First-principles data

1. Cs6P2Se5S [Cm]: SevenNet-0 (machine-learned potential) ΔE_f -0.9 eV atom⁻¹
2. W2SSe3 [P3m1], neutral W self-interstitial (W_{i}), 48-atom cell, chemical potentials of the pure elements: rVV10 defect formation energy 5.2 eV
3. Pd6CuAs [I4/mmm]: PET-MAD-S 1.6 (machine-learned potential) min. optical phonon freq. at Γ (imag. as negative) 104.7 cm^-1
4. ZnAlSiN3 [P1], Pb substituting for Al, 1 in 6: SOGGA11 net spin magnetic moment per cell 0.925 μB, highest spin magnetic moment among all atomic sites 0.165 μB
5. MgZn2-type UNi2: PBEsol lattice parameter along the a axis 4.840 Å, c lattice constant 8.128 Å, calculated density 14.32 g/cm³, average nearest-neighbour interatomic distance 2.555 Å, shortest nearest-neighbor distance 2.403 Å; vs lab value: a = 4.949, c = 8.228 Å (MgZn2 type, X-ray diffraction), density 13.46 g/cm³ (C14)
6. SrCaRh2Ge2 [P4mm]: PBEsol+DMFT largest long-lived d-shell local moment in the paramagnetic state 0.024 μB, instantaneous d-shell moment (maximum over sites) 1.154 μB
7. Li3AcAsP [C2/m]: r²SCAN+D3(BJ)-ATM (remark: doubtful) average electron effective mass 0.33 m0
8. BaPbCl4 [P4/mmm], neutral Cl vacancy (V_{Cl}), 24-atom simulation cell: mTASK net spin magnetic moment per cell 1.013 μB, highest spin magnetic moment among all atomic sites 0.134 μB